Calculated properties

compound & case & functional & remark & transition-state destabilisation relative to the clean surface, both energies referenced to the gas (positive = less stable) [eV] \\
\hline
the reaction N2H4* + Cl* → NH2NH* + HCl* on Mo(110) precovered with 8.9 Cl per nm² & 1.12 nm² cell & r2SCAN+rVV10//rev-vdW-DF2 & the same calculation in rev-vdW-DF2 missed its lab check on clean surfaces' barriers; the barrier may be too high, as the path starts above the reactants' lowest state; the layer rearranges into a higher form than its reference, and a lower one may exist; it binds differently on the clean surface; the clean surface's value is doubtful & 1.51 \\
reaction Ru(Me-amd)2(CO)2* + H* → Ru(Me-amd)(CO)2* + HMe-amd* on Ru(0001) precovered with 5.0 H per nm² & 1.59 nm² cell, HMe-amd: N,N'-dimethylacetamidine, Me-amd: N,N'-dimethylacetamidinate & rev-vdW-DF2 & this method missed its lab check on clean surfaces' barriers; the saddle has no imaginary mode on a rigid slab; the search may have missed a lower arrangement of the layer; the clean surface's value is doubtful; the barrier may be too low, as DFT didn't follow the whole path; DFT didn't follow the whole path; the clean surface's cell may differ in width & 0.00 \\
the reaction CH3OH* → CH2OH* + H* on Rh(111) precovered with 3.0 CH2CHCH2 per nm² & 1.01 nm² cell & optB88-vdW//rev-vdW-DF2 & the same calculation in rev-vdW-DF2 missed its lab check on clean surfaces' barriers; it binds differently on the clean surface & 0.17 \\